When an N atom (bonded to 2 C and Zr; one of 3 alike) of intact adsorbed Zr(NMe2)4 on F/Si(100)-(2×1) (1 ML, one F per dimer atom) (coverage 0.85 per nm²) is calculated with PBEsol ΔSCF on r²SCAN+rVV10 geometries (remark: not checked against measurements; at best metastable, as a reacted form is lower), the ΔEb(N 1s) vs. gas-phase Zr[N(CH3)2]4 (N bonded to 2 C and Zr) is 0.77 eV.
When an N atom (bonded to 1 H at 1.00 Å and 3 Ga at 1.95 to 1.96 Å; bonded to the added H; 3.8 Å into the GaN from the interface at the N face (000-1) of GaN) at interstitial H (charge +1; 2.8 Å into the GaN from the interface at the N face (000-1) of GaN) in a stack of Al0.25Ga0.75N coherently grown on (0001)-oriented GaN is calculated with HSE06 ΔSCF (remark: atoms' shifts narrowly missed their lab check; one small model of the interface; the alloy is an ordered stand-in), the N 1s CLS vs. the mean BE in the defect-free GaN interior is 1.24 eV.
We ran r²SCAN ΔSCF on r²SCAN+rVV10 geometries on an N atom (bonded to 2 C and W, and to Ir of the surface; one of 2 alike) of intact adsorbed W(NtBu)2(NMe2)2 on clean Ir(111) (coverage 0.63 per nm²) (remark: not checked against measurements) and found that its core-level N 1s binding-energy shift (relative to N bonded to 2 C and W in gaseous W(NtBu)2(NMe2)2, after adding the adsorbate-free surface's work function) is 0.53 eV, its initial-state part of the N 1s shift (relative to N bonded to 2 C and W in gaseous W(NtBu)2(NMe2)2, after adding the adsorbate-free surface's work function) is 2.72 eV and its final-state (screening) part of the N 1s shift (relative to N bonded to 2 C and W in gaseous W(NtBu)2(NMe2)2, after adding the adsorbate-free surface's work function) is -2.19 eV.
We ran HSE06 ΔSCF on r²SCAN+rVV10 geometries on an N atom (bonded to 2 C and Si, and to Zn of the surface) of intact adsorbed SiMe3(NMe2) on bare zinc-blende ZnS(110) (coverage 0.82 per nm²) (remark: not checked against measurements) and found that its N 1s core-level shift relative to N bonded to 2 C and one Si in gas-phase SiMe3(NMe2) is 0.85 eV.